First-principles data

SCAN run on W2S3Te (P3m1, #156), As(S) center (site 2 of 6), 1-in-18 replacement (remark: doubtful) finished: calculated widest gap near the Fermi level = 0.388 eV
SCAN+rVV10 run on WO3 (Pm-3m), Mn substituting for W, 1 in 8 (remark: doubtful: the cell isn't fully relaxed) finished: substitution energy = 5.40 eV
r2SCAN run on alpha-cesium antimony chloride (P-3m1, #164), Cd(Sb) center, 16.7% Cd substitution finished: lattice constant a = 7.569 Å, lattice constant c = 9.247 Å, mean distance from the doped site to its 6 nearest neighbours = 2.651 Å, change in volume per atom = -2.264 %
PBEsol run on PtNi3Al4 (I4/mmm), neutral Al-on-Pt antisite, 32-atom cell finished: density of states within about 0.4 eV of the Fermi level = 0.369 states/eV per atom
TM run on A15 triniobium aluminide (Pm-3n, #223), Ag(Al) center, 1-in-8 replacement (remark: doubtful: it includes the strain energy of another functional's geometry) finished: substitution energy = 1.38 eV
HSE06 run on Ga2Al3BN6 (R3, #146), Hg(Ga) center (site 2 of 2), 1-in-8 replacement finished: calculated widest gap near the Fermi level = 3.379 eV, calculated gap between filled and empty levels = 0.250 eV, net spin moment of the cell = 1 μB, largest spin moment on one atom = 0.168 μB
HSE06 run on CoNiCuAl3(110) (P4mm, #99), 4.1 Å thick (remark: doubtful) finished: work function = 4.61 eV
LDA run on Mg14CrGa (P-6m2, #187), neutral Cr(Mg) center (next to 1 Cr, 1 Ga and 10 Mg), 32 atoms/cell (remark: doubtful: the run may have ended in a false, metastable or unconverged electronic or spin state) finished: density of states within about 0.4 eV of the Fermi level = 0.763 states/eV per atom, net spin moment of the cell = 0.000 μB, largest spin moment on one atom = 0.000 μB
MACE-MPA-0 (machine-learned potential) run on ScNi4Pt (Cmmm, #65) (remark: doubtful: the cell and its end members may not have kept one structure) finished: energy of mixing from ScNi5 and ScPt5 in the P6/mmm structure = -55.28 meV/atom
SOGGA run on TiPd12Sn3 (P4/mmm, #123), Ga(Sn) center (site 2 of 2), 1-in-6 replacement finished: density of states within about 0.4 eV of the Fermi level = 0.409 states/eV per atom
optB88-vdW run on Sn2GeSi(010) (Ama2, #40), H-terminated 12.1 Å slab finished: ionization energy = 4.51 eV
PBEsol run on CaVCrB6 (Imm2) finished: density of states within about 0.4 eV of the Fermi level = 0.370 states/eV per atom, shear modulus (Hill average) = 169.8 GPa, Young's modulus (Hill average) = 403.2 GPa, highest zone-centre vibration of the computed cell = 892.8 cm⁻¹, energy of mixing from CaCr2B6 and CaV2B6 in the Immm structure = 2.234 meV/atom, Poisson's ratio (Hill average) = 0.187
rev-vdW-DF2 run on Ta4Mo5 (I4/mmm, #139) finished: density of states within about 0.4 eV of the Fermi level = 0.685 states/eV per atom
PET-OMat-S (machine-learned potential) run on lead(IV) oxide (Pnma, #62), Ru(Pb) center, 1-in-8 replacement finished: substitution energy = -0.35 eV
r²SCAN-L run on Li2Sb (P-62c, #190), Ge(Sb) center (11-fold site), 1-in-12 replacement (remark: doubtful: it includes the strain energy of another functional's geometry) finished: substitution energy = 1.35 eV
PBEsol run on CuHgSI (Pna21, #33), neutral S(i) center, pure-element reservoirs, 32-atom supercell finished: defect formation energy = 1.07 eV